Computed values

## Ag2ThRb2Se4 (C2/m), substitutional antimony impurity at the selenium site (SbSe) (4-fold site), 12.5% Sb substitution
GGA-PBEsol results
remark: doubtful
calculated widest gap near the Fermi level: 0.535 eV

## Ni2Ti3Zr2 (C2/m)
r²SCAN results
lattice constant a: 10.26 Å
lattice constant b: 3.971 Å
lattice constant c: 6.679 Å
density: 6.189 g/cm³
mean distance to the nearest neighbour: 2.479 Å
β of the conventional cell: 119.0 °

## AlAuTa(0 0 1) (P4/nmm), d_slab = 8.7 Å
r²SCAN results
surface energy: 1.09 J/m²

## Nb3S4 (P63/m), substitutional bromine impurity at the sulfur site (BrS) (6-fold site), 6.25% Br substitution
r²SCAN results
density of states within about 0.4 eV of the Fermi level: 0.398 states/eV per atom

## IrFeTiHf (F-43m)
GGA-PBEsol results
volume: 15.1 Å³ per atom

## elemental silicon-III, substitutional lead impurity (PbSi), substituted fraction x = 1/64
r2SCANh results
remark: doubtful
calculated widest gap near the Fermi level: 0.312 eV
calculated gap between filled and empty levels: 0.312 eV
observed: undoped Si (BC8, Ia-3): band gap 0.03 eV (direct)

## ordered Cd0.2Zn0.8O(1 0 0) (I-4), d_slab = 14.7 Å
GGA-PBEsol results
electron affinity: 5.31 eV

## ordered Sn0.375Si0.125Ge0.5 (Cm), neutral vacant tin site (VSn) (site 1 of 6), 48-atom simulation cell
GGA-PBEsol results
remark: doubtful: a label or description may not fit the structure that was computed
density of states within about 0.4 eV of the Fermi level: 0.172 states/eV per atom

## Al2Cu3Au (I41/amd)
GGA-PBEsol results
volume: 13.3 Å³ per atom

## AlY6Te2(10-10) (P-62m), d_slab = 7.1 Å
LDA results
calculated band gap: 0.00 eV

## Ga6PAs3Sb2 (C222), neutral Sb vacancy, 24-atom cell
r²SCAN results
remark: doubtful: the moment doesn't fit the electron count, so bands are partly filled on this k-mesh
net spin moment of the cell: 0.760 μB
largest spin moment on one atom: 0.132 μB

## GaCuPdCa(11-20) (R3m), d_slab = 8.6 Å
HSE results
calculated band gap: 0.00 eV